Crystal	Symmetry	System	Functional	Result
GaAlN2	P3m1	-2.4% biaxial strain in the (11-20) plane	PBE0@PBE	calculated smallest direct gap 4.756 eV
zirconium chloride	P2/c	-0.75% equibiaxial strain in (010)	DFT (LDA)	energy relative to the unstrained cell 0.347 meV/atom; mean in-plane stress, positive in tension -0.308 GPa
CoNiI4	C2/m	+1% equibiaxial strain in (100)	rev-vdW-DF2	lattice constant a 12.94 Å; lattice constant b 3.916 Å; lattice constant c 6.762 Å; density 6.162 g/cm³; mean distance to the nearest neighbour 2.670 Å; shortest distance from Co to its first shell of neighbours 2.647 Å
MgCdZn2O4	P3m1	P3m1 site ordering, fraction of unlike pairs = 30%	DFT (LDA)	volume 12.6 Å³/atom
AlB5P6	Amm2	-	rev-vdW-DF2	volume 17.0 Å³/atom
bismuth scandium oxide	R3c	-0.5% equibiaxial strain in (0001)	DFT-PBEsol	calculated smallest direct gap 3.135 eV
ZrSn2Si3O12	P1	keeping the ZrTi2Si3O12 lattice	DFT-PBEsol	calculated band gap 2.93 eV
Mg3BiH3	Pm-3m	-	DFT-PBEsol	volume 21.1 Å³/atom